DFT results

BPH [P-3m1], Si atom occupying a P lattice site; the study of a defect (r²SCAN+rVV10, against HSE06's band edges); defect's formation energy in mid-gap, under the growth that favours it: 0.73 eV
Sm3IrIn5 [P-62m]; r²SCAN; bulk modulus: 61 GPa
Tb2Br3 [C2/m]; r²SCAN+rVV10; formation energy: -1.77 eV/atom
Ta3Si2 [I-42m]; r²SCAN; magnetic moment: 0.00 μB/atom
Ta2V3O12 [Pbcn]; r²SCAN; density: 4.26 g/cm³; energy above competing phases: 34 meV/atom; cohesive energy: 6.53 eV/atom; states at Fermi level: 0.24 per eV per atom
Rb8CrMo7Sb8O48 [Cm]; HSE06; computed band gap with spin-orbit coupling: 2.55 eV
Ge-III; r²SCAN; bulk modulus: 63 GPa [experiment: bulk modulus = 76 GPa (Ge-III, st12, pressure derivative fixed at 5, compression)]
BiSb3Te3 [R-3m]; r²SCAN+rVV10; formation energy: -0.14 eV/atom